With r2SCAN on HSE06 geometries, we obtain for a magnesium–carbon defect pair (Mg_Si–C_Si) in quartz (silicon dioxide) (P3_221, trigonal) (charge -1, spin 1/2, about C1 symmetry, nucleus: C with 3 O at 1.21 to 1.32 Å, part of the defect, 2.55 Å from the atom with the most spin) (remark: in a test radical the isotropic part was over 25% off the all-electron value) a ¹³C isotropic hyperfine parameter a_iso of -0.26 MHz and an anisotropic ¹³C HFC A_aniso (A∥ = A_iso + 2A_aniso) of 0.91 MHz.
With ωB97M-V//r2SCAN+rVV10, we obtain for the reaction O-H* + Ru(EtCp)2 → O-Ru(EtCp)* + EtCpH (Ru(EtCp)2 = bis(ethylcyclopentadienyl)ruthenium) at a full inhibitor layer of ethanol (bound by EtOH + OH* → C2H5O* + H2O; 5.9 per nm²), less one molecule per cell, on amorphous HfO2 surface bearing 6.7 OH groups per nm² (lateral cell area: 1.19 nm²) (remark: not checked against measurements; one patch of a glass that a learned potential made) a final-state energy with products adsorbed, relative to reactants at infinite separation of 1.81 eV and an energy of the separated products relative to the separated reactants of 2.67 eV.
With r2SCAN-D4//ωB97X-D3(BJ), we obtain for the polar dissociation of an isolated CH2FCHF2 molecule to CHF2CHF⁺ and H⁻ by electron impact (parent molecule: 1,1,2-trifluoroethane) (remark: not checked against measurements) a thermodynamic threshold energy at 0 K of 12.76 eV.
Calculations on one impact of a neutral 8 eV He atom on clean W(100) (normally incident, aimed 0.90 Å from a top-layer W atom and 1.31 Å from one 1.5 Å deep, substrate temperature 0 K, depths relative to the highest substrate atom, negative above it) with r2SCAN molecular dynamics (remark: one trajectory, not a mean) yield a kinetic energy of the substrate at t = 92.9 fs of 0.09 eV.
With RPBE//rev-vdW-DF2, we obtain for scission of a ring bond in cyclo[CCCH2CHCCCHCH2]*, yielding CCHCH2CCCH2CHC*, on Rh(211) (remark: not checked against measurements) a reaction energy with each species adsorbed separately of -0.28 eV.
With one-shot HSE06 on r2SCAN+rVV10 orbitals and geometries, we obtain for a freestanding Hf0.5Zr0.5O2 membrane with (110) faces and 8 cation layers, derived from the polar oIII polymorph (Pca2_1) (-3% in-plane biaxial strain, no adsorbates, polar axis along [001], Hf and Zr on alternating planes) (remark: this method missed its lab check; it may have no barrier to the lower form; only metastable; the k-mesh can miss a band edge) an E_vac − E_VBM(bulk) averaged over both surfaces of 6.89 eV.
Calculations on the isolated neutral Ca–Os diatomic system (lowest-energy electronic solution found, head-on encounter, energy as ECM) with scalar-relativistic Hartree-Fock (remark: not checked against measurements; lacks spin-orbit coupling, which matters here) yield a minimum interatomic separation R_min in a collision at 3 eV of 2.041 Å, a minimum interatomic separation R_min in a collision at 10 eV of 1.636 Å, a minimum interatomic separation R_min in a collision at 30 eV of 1.358 Å and a minimum interatomic separation R_min in a collision at 100 eV of 1.080 Å.
Calculations on an In atom (bonded to 5 O; to 6 O without the defect; 3.90 Å from the defect) at interstitial H (charge -1; as H on metal; nearest metals In at 1.8 Å, In at 1.9 Å, Zn at 2.9 Å, In at 3.0 Å and Zn at 3.4 Å) in a-InZnO (In:Zn = 2:1) with HSE06 on r2SCAN geometries (remark: such values missed their lab check, which had only other elements; a learned potential made the glass; usually not the lowest form at this charge) yield a C_Q (e²qQ/h) of ¹¹⁵In of 317 MHz.